Simulation summary

Au1 Pb4 Rb3 (space group Pmmn) was studied in r2SCAN, where its density of states effective mass for electrons equals 0.77 mₑ, its effective density of states in the conduction band at 300 K equals 1.7e+19 cm⁻³, its splitting between the lowest and second-lowest conduction bands equals 0.00 eV, its hole mass equals 0.57 mₑ, its hole density-of-states effective mass equals 1.8 mₑ and its Nv at 300 K equals 5.9e+19 cm⁻³.
Within r2SCAN, Ag3 Mg2 O16 P5 (space group P2/c) is found to have a density of states effective mass for electrons of 0.58 mₑ, an effective density of states in the conduction band at 300 K of 1.1e+19 cm⁻³, a splitting between the lowest and second-lowest conduction bands of 0.24 eV, a hole mass of 11 mₑ, a hole density-of-states effective mass of 14 mₑ and a Nv at 300 K of 1.4e+21 cm⁻³.
Lu4 O9 Sr3 (space group R3) was studied in r2SCAN, where its density of states effective mass for electrons equals 0.43 mₑ, its effective density of states in the conduction band at 300 K equals 7.1e+18 cm⁻³, its splitting between the lowest and second-lowest conduction bands equals 1.38 eV, its hole mass equals 2.9 mₑ, its hole density-of-states effective mass equals 4.2 mₑ and its Nv at 300 K equals 2.1e+20 cm⁻³.
Ag(C4H4N2)(NO2) (space group C2/c) was studied in r2SCAN+rVV10, where its density of states effective mass for electrons equals 1.5 mₑ, its effective density of states in the conduction band at 300 K equals 4.4e+19 cm⁻³, its splitting between the lowest and second-lowest conduction bands equals 0.54 eV, its hole mass equals 2.4 mₑ, its hole density-of-states effective mass equals 3.7 mₑ and its Nv at 300 K equals 1.8e+20 cm⁻³.
Within r2SCAN, spinel Sn3N4 (space group Fd-3m) is found to have a density of states effective mass for electrons of 0.12 mₑ, an effective density of states in the conduction band at 300 K of 1e+18 cm⁻³, a splitting between the lowest and second-lowest conduction bands of 1.26 eV, a hole mass of 2.3 mₑ, a hole density-of-states effective mass of 15 mₑ and a Nv at 300 K of 1.4e+21 cm⁻³.
Within r2SCAN+U, Am1 Ce1 O7 Zr2 (space group Imma) is found to have a density of states effective mass for electrons of 9.7 mₑ, an effective density of states in the conduction band at 300 K of 7.5e+20 cm⁻³, a CB1–CB2 separation within the CBM spin channel of 0.00 eV, an energy separation to the opposite-spin conduction band minimum of 1.33 eV, a hole mass of 23 mₑ and a hole density-of-states effective mass of 10 mₑ.
Within r2SCAN, BaPa2N4 (space group Fd-3m) is found to have a density of states effective mass for electrons of 2.2 mₑ, an effective density of states in the conduction band at 300 K of 8.3e+19 cm⁻³, a splitting between the lowest and second-lowest conduction bands of 0.00 eV, a hole mass of 1.6 mₑ, a hole density-of-states effective mass of 3.1 mₑ and a Nv at 300 K of 1.4e+20 cm⁻³.
Bi2CmO4At (space group P4/mmm) was studied in r2SCAN, where its density of states effective mass for electrons equals 0.21 mₑ, its effective density of states in the conduction band at 300 K equals 2.4e+18 cm⁻³, its CB1–CB2 separation within the CBM spin channel equals 1.78 eV, its hole mass equals 1.5 mₑ, its hole density-of-states effective mass equals 3.6 mₑ and its Nv at 300 K equals 1.7e+20 cm⁻³.
Cs1 F6 Rb2 Y1 (space group C2/m) was studied in r2SCAN, where its density of states effective mass for electrons equals 0.54 mₑ, its effective density of states in the conduction band at 300 K equals 1e+19 cm⁻³, its splitting between the lowest and second-lowest conduction bands equals 2.05 eV, its hole mass equals 11 mₑ, its hole density-of-states effective mass equals 13 mₑ and its Nv at 300 K equals 1.2e+21 cm⁻³.
Within r2SCAN, Ca1 K3 O8 V2 (space group C2/m) is found to have a density of states effective mass for electrons of 9.8 mₑ, an effective density of states in the conduction band at 300 K of 7.7e+20 cm⁻³, a CB1–CB2 separation within the CBM spin channel of 2.66 eV, a hole mass of 5.2 mₑ, a hole density-of-states effective mass of 7.9 mₑ and a Nv at 300 K of 5.5e+20 cm⁻³.
Within r2SCAN, Ge1 S2 Sr1 (space group Pmc21) is found to have a density of states effective mass for electrons of 0.47 mₑ, an effective density of states in the conduction band at 300 K of 8e+18 cm⁻³, a splitting between the lowest and second-lowest conduction bands of 0.43 eV, a hole mass of 0.66 mₑ, a hole density-of-states effective mass of 1.1 mₑ and a Nv at 300 K of 3e+19 cm⁻³.
Within r2SCAN+rVV10, Sr6PN2Cl3 (space group C2/m) is found to have a density of states effective mass for electrons of 1.4 mₑ, an effective density of states in the conduction band at 300 K of 4e+19 cm⁻³, a splitting between the lowest and second-lowest conduction bands of 0.40 eV, a hole mass of 8.5 mₑ, a hole density-of-states effective mass of 10 mₑ and a Nv at 300 K of 8.5e+20 cm⁻³.